{"compound": "bare Cu(111)", "system": "NH3 adsorbed on a full inhibitor layer of acetylacetone (enol) (bound by Hacac → C5H7O2* + ½ H2; 2.7 per nm²), 1.48 nm² cell", "method": "r2SCAN+rVV10", "remark": "this method missed its lab check on layers' densities and losses; includes a rearrangement of the surface", "energy change on adsorption of the intact molecule (negative if bound) [eV]": -0.69}
{"compound": "clean cobalt (0001) surface", "system": "tetrakis(dimethylamido)hafnium adsorbed on a full inhibitor layer of 3-hexyne (bound by hexyne → C6H9* + ½ H2; 3.4 per nm²), less one molecule per cell,, slab cell with a surface area of 1.47 nm²", "method": "r2SCAN+rVV10", "remark": "not checked against measurements", "energy change on adsorption of the intact molecule (negative if bound) [eV]": -0.89}
{"compound": "a-SiO₂ with an OH site density of 4.1 sites/nm²", "system": "tetrakis(dimethylamido)hafnium adsorbed on a full inhibitor layer of CF3COOH (bound by CF3COOH + OH* → C2O2F3* + H2O; 3.4 per nm²), less one molecule per cell,, slab cell with a surface area of 1.45 nm²", "method": "HSE06-D3(BJ)//r2SCAN+rVV10", "remark": "not checked against measurements; one patch of a glass that a learned potential made; the slab has a lower form", "energy change on adsorption of the intact molecule (negative if bound) [eV]": -0.68}
{"compound": "a-MoO₃ with 4.1 OH/nm² (Mo native oxide model)", "system": "bis(ethylcyclopentadienyl)ruthenium adsorbed, slab cell with a surface area of 1.46 nm²", "method": "optB88-vdW//r2SCAN+rVV10", "remark": "not checked against measurements; an electron probably moves on adsorption; its electronic state is in doubt; one patch of a glass that a learned potential made; the adsorbed molecule is an ion", "energy change on adsorption of the intact molecule (negative if bound) [eV]": -1.64}